* NiO (space group Fm-3m), transition: Néel: r²SCAN+U fit to orders, Monte Carlo antiferromagnetic ordering temperature T_N by total-energy mapping 328 K; vs measured: Néel temperature 250 °C, or 523 K (approximate)